{"formula": "Li5Fe3N4", "sg": "Cmmm", "xc": "r2SCAN meta-GGA", "largest atomic moment [μB]": 2.94, "magnetisation [T]": 0.00, "lead of parallel spins over the best other order [meV per magnetic atom]": -507}